{"formula": "uncovered GaN(10-10) substrate", "case": "recoil ejection of Ga from the surface, kick along the outward normal to the Ga atom, which has 4 Ga-N bonds to the surface and lies 0.82 Å below the highest atom, 0.99 nm² cell at 0 K", "xc": "DFT-r2SCAN", "mean length of its Ga–N bonds with the surface prior to the kick [Å]": 1.94, "Bader partial charge on the recoil gallium atom before it is kicked [e]": 1.62, "pre-recoil average Bader net charge of the nitrogen atoms bonded to it [e]": -1.56}